When Ba3 Lu4 O9 (R3) (+2.25% shear strain between [1-100] and [0001]) is calculated with r²SCAN, the min. optical phonon freq. at Γ (imag. as negative) is 34.52 1/cm, the ε∞ (isotropic average) is 4.012 and the n∞ (orientational average) is 2.003.
We ran GGA-PBEsol on Al1 As2 Ga2 Sb1 (Cm) and found that its min. optical phonon freq. at Γ (imag. as negative) is 62.79 1/cm, its direction-averaged lattice contribution to the thermal conductivity at 300 K is 21.45 W/(m K) and its isotropic average of the lattice thermal conductivity tensor at 300 K in the absence of isotopic disorder is 21.78 W/(m K).
We ran GGA-PBEsol on Cl4 Fr2 I2 Mn1 (I4/mmm) and found that its min. optical phonon freq. at Γ (imag. as negative) is 32.45 1/cm.
We ran rVV10 on Ga2 Mg2 S5 (P-3m1) and found that its min. optical phonon freq. at Γ (imag. as negative) is 40.57 1/cm.
When L12 VRh₃ is calculated with HISS, the min. optical phonon freq. at Γ (imag. as negative) is 136.1 1/cm.
When ordered W₀.₂₅Mo₀.₇₅Se₂ (P-6m2) (-0.75% uniaxial strain along [11-20]) is calculated with rVV10, the min. optical phonon freq. at Γ (imag. as negative) is 15.47 1/cm.
When Ga1 O3 Pb1 (P-31m) is calculated with DFT-LDA, the min. optical phonon freq. at Γ (imag. as negative) is 82.54 1/cm.
We ran PET-MAD-S 1.6 (machine-learned potential) on Al3 Ga2 P2 Sb3 (R3m) and found that its min. optical phonon freq. at Γ (imag. as negative) is 37.50 1/cm, its direction-averaged lattice contribution to the thermal conductivity at 300 K is 22.35 W/(m K), its lattice thermal conductivity perpendicular to the c axis at 300 K is 25.83 W/(m K), its κL along the c axis at 300 K is 15.39 W/(m K) and its isotropic average of the lattice thermal conductivity tensor at 300 K in the absence of isotopic disorder is 22.74 W/(m K).
We ran PET-OMat-S (machine-learned potential) on Nb3 Pd1 (Pm-3n) and found that its min. optical phonon freq. at Γ (imag. as negative) is 99.67 1/cm.
We ran PET-MAD-S 1.6 (machine-learned potential) on Cd1 In2 La1 Zn1 (I-4m2) and found that its min. optical phonon freq. at Γ (imag. as negative) is 34.17 1/cm.
We ran r²SCAN on Al5PBi2Sb2 (R3m) and found that its min. optical phonon freq. at Γ (imag. as negative) is 30.78 1/cm.
When Li3 Te2 (P4mm) is calculated with SevenNet-0 (machine-learned potential), the min. optical phonon freq. at Γ (imag. as negative) is 66.54 1/cm.
We ran optB88-vdW on Mo1 V5 (P-3m1) and found that its min. optical phonon freq. at Γ (imag. as negative) is 171.7 1/cm.
We ran MACE-MPA-0 (machine-learned potential) on Ge2 Ni1 Sn1 Sr1 (I4mm) and found that its min. optical phonon freq. at Γ (imag. as negative) is 75.04 1/cm.
When Sc4AsSb2Bi (P2/m) (-3.6% biaxial strain in the (001) plane) is calculated with GGA-PBEsol, the min. optical phonon freq. at Γ (imag. as negative) is 59.43 1/cm.
When Al4 Cu3 W1 (Cmmm) is calculated with GGA-PBEsol, the min. optical phonon freq. at Γ (imag. as negative) is 93.95 1/cm.